Q: What does HSEsol give for MoCo [Pmma, orthorhombic]?
A: The volume per atom is 12.1 Å³/atom.

Task: estimate the r2SCAN+D3(BJ) result for ZnAl2SnO6 [P-3m1] (+2.4% biaxial strain in the (0001) plane).
Answer: volume per atom 11.1 Å³/atom